Simulation summary

crystal, space group, theory, N(E) within ~0.4 eV of E_F [states/eV per atom]
orthorhombic perovskite CaVO3, -, HSE06, 0.303
Nb7Rh, #166, r2SCAN+SOC, 0.859